Simulation summary

At the r²SCAN, averaged at 300 K, over all directions level, RaBr₂ (radium dibromide) (Fm3̄m) shows an average hole effective mass of 1.29 m0. At the r²SCAN+rVV10, without spin-orbit coupling, averaged at 300 K, over all directions level, Fe₂HfGe (Fm3̄m) shows an average hole effective mass of 0.44 m0.